Computed values

We ran r²SCAN+D3(BJ) on ordered In0.4Al0.6P0.2As0.8 (I-4m2) and found that its static dielectric constant is 11.5.
When In4P3Sb (P-43m) is calculated with GFN1-xTB (tight binding), the Vickers hardness (empirical estimate) is 1.892 GPa, the longitudinal speed of sound in a polycrystal is 3.995 km/s, the transverse speed of sound in a polycrystal is 1.590 km/s and the elastic Debye temperature is 176.2 K.
We ran LDA on TlScTe2 (R3m) and found that its lowest optical phonon at the zone centre (negative if imaginary) is 50.60 cm⁻¹.
When NiAgCu3 (R3m) is calculated with HSE06, the computed band gap is 0.00 eV.
We ran HISS on Rh3CoGa2 (P2/m) and found that its computed band gap is 0.00 eV.
When Cs2SrMgBr6 (Fm-3m) is calculated with AM05+U (remark: doubtful), the hole mass (harmonic mean over directions) is 1.395 m_e.
When Sc4La3BiO12 (P1) is calculated with r2SCAN, the hole mass (harmonic mean over directions) is 3.207 m_e, the shear modulus (Hill average) is 74.81 GPa, the Young's modulus (Hill average) is 189.7 GPa, the highest zone-centre vibration of the computed cell is 693.6 cm⁻¹, the energy of mixing from ScBiO3 and ScLaO3 in the Cc structure is 7.253 meV/atom and the Poisson's ratio (Hill average) is 0.268.
When NaAlSnTe2Se2 (C2) is calculated with PET-OMat-S (machine-learned potential), the shear modulus (Hill average) is 8.18 GPa, the Young's modulus (Hill average) is 20.63 GPa, the highest zone-centre vibration of the computed cell is 357.4 cm⁻¹, the energy of mixing from NaAlSnSe4 and NaAlSnTe4 in the I-4 structure is -0.474 meV/atom, the Poisson's ratio (Hill average) is 0.260 and the longitudinal speed of sound in a polycrystal is 2.513 km/s.